Simulation summary

CaH2 (Fm-3m), (110) surface, 17.1 Å film / HSE06 hybrid DFT / valence band maximum below the vacuum level: 3.25 eV
LaAgSb2 (P4/nmm), neutral Ag vacancy, 32-atom cell, from the pure elements / PET-OMAD-S (machine-learned potential) / E_form: 0.76 eV
ZrAsBr (No. 156) / PBE+D3(BJ) / elastic stiffness constant C33: 44.01 GPa / elastic stiffness constant C44: 11.62 GPa / VRH Poisson's ratio: 0.224
FeSiO3 (No. 15) / DFT (PBE) / theoretical band gap: 0.00 eV
ferroelectric NaNO2(1 1 0) slab, t_film = 6.1 Å / HSE06@PBE / theoretical band gap: 4.71 eV; vs observed: bulk NaNO2 (Imm2): optical gap = 3.14 eV (single crystal, 298 K, approximate, optical absorption edge)
PtZnO2 (P4/nmm), sheet, 2 layers / DFT-LDA / valence band maximum below the vacuum level: 5.99 eV
ordered Ga0.25Al0.75N (No. 156), neutral interstitial gallium, 32-atom simulation cell, with respect to the elemental phases / SevenNet-0 (machine-learned potential) / E_form: 7.36 eV
In4Al2P3Sb3 (No. 156), neutral phosphorus vacancy defect (site 2 of 3), 36-atom simulation cell, with respect to the elemental phases / LAK (remark: doubtful: it includes the strain energy of another functional's geometry) / E_form: 2.80 eV
Cu, (0001) slab, approx. thickness 13 Å, Ir instead of the outermost Cu / DFT (PBEsol) / workfunction: 5.83 eV
NaCdSb(0 1 0) slab (No. 62), t_film = 9.4 Å / r2SCAN meta-GGA / surface energy per unit area: 0.42 J/m2
HfB2, (11-20) slab, approx. thickness 8 Å, Lu instead of the outermost Hf / rev-vdW-DF2 / workfunction: 3.45 eV
MgPbSn2O6 (No. 146), chlorine-for-oxygen substitution (3-fold site), 1 of 18 replaced / DFT (PBEsol) (remark: doubtful: it includes the strain energy of another functional's geometry) / substitution energy: 2.55 eV
Ti3Ir3GeSi2 (P3), neutral Ir-on-Si antisite (next to 6 Ir and 3 Ti), 27-atom cell / vdW-DF-C09 / near-Fermi-level density of states (DOS, window half-width ≈ 0.4 eV): 0.583 states/eV per atom
ordered Sn0.5Ge0.25Si0.25(0 1 0) slab (No. 8), t_film = 8.2 Å / revPBE / workfunction: 4.07 eV
B2 HfCo (Pm-3m), (110) surface, 6.7 Å film / DFT (PBE) (remark: doubtful) / largest local spin magnetic moment μ_spin: 0.001 Bohr magnetons
AgAl3(1 0 0) slab (No. 12), t_film = 14.3 Å / DFT (PBE) (remark: doubtful: the k-mesh, or the interpolation on it, may be too coarse) / near-Fermi-level density of states (DOS, window half-width ≈ 0.2 eV): 0.406 states/eV per atom